First-principles data

Ru$_6$In$_5$Sn in Cmmm / v2-sregTM / DOS within ~0.4 eV of E$_F$: 0.972 states/eV per atom